Task: estimate the PET-OMat-S (machine-learned potential) result for rhombohedral Nb₂VMoO₆ (R3, #146) (remark: doubtful: it relaxed to a cell whose proportions differ from the given one's by over 8%).
Answer: ΔH_mix relative to V₃MoO₆ (R3) and Nb₃MoO₆ (R3) -4.697 meV/atom